Calculated properties

Formula; Space group; System; Functional; E_form [eV]
Mn4ScN5; Immm; neutral N vacancy, N-rich; r2SCAN; 0.55
Cr2GeC; R-3m; neutral Ge vacancy, Ge-rich; r2SCAN; 1.18
Cs4 Cu2 Ga2 Li4 S3 Se5; C2; neutral gallium-site vacancy (V_{Ga}), Ga-rich limit; r2SCAN; 2.56
Hf1 N2 Sc1; P3̄m1; neutral nitrogen-site vacancy (V_{N}), N-rich limit; r2SCAN; 4.64
In1 Mg1 Sb1 Te1; Pmn2₁; neutral tellurium-site vacancy (V_{Te}), Te-rich limit; r²SCAN+rVV10; 3.39
As2 Mg2 Ni1 Rh1; P4̄m2; neutral magnesium-site vacancy (V_{Mg}), Mg-rich limit; r2SCAN; -1.59
Br5 Pr2; P2₁/m; neutral praseodymium-site vacancy (V_{Pr}), Pr-rich limit; r²SCAN+rVV10; 2.43
CdIn4As4Te; I-4; neutral Cd vacancy, Cd-rich; r²SCAN+rVV10; 2.65
In1 Rh1 Sn1 Zr7; P4/mmm; neutral indium-site vacancy (V_{In}), In-rich limit; PBEsol; 3.67
Cd1 Hg1 Te2; I4̄2d; neutral mercury-site vacancy (V_{Hg}), Hg-rich limit; r²SCAN+rVV10; 1.49
Al32AsP31; P-43m; neutral Al vacancy, Al-rich; r2SCAN; 5.23
Ag2 As3 O12 Tl1 Zn2; C2/c; neutral zinc-site vacancy (V_{Zn}), Zn-rich limit; r2SCAN; 4.80